Calculated properties

In3Se4 (R-3m) was studied in r²SCAN+rVV10, where its mean Bader basin volume (In) equals 18.3 Å³ and its mean Bader basin volume (Se) equals 30.3 Å³.

TlSbBr4 (C2/c) was studied in r²SCAN+rVV10, where its mean Bader basin volume (Tl) equals 31.4 Å³, its mean Bader basin volume (Sb) equals 22.3 Å³ and its mean Bader basin volume (Br) equals 36.2 Å³.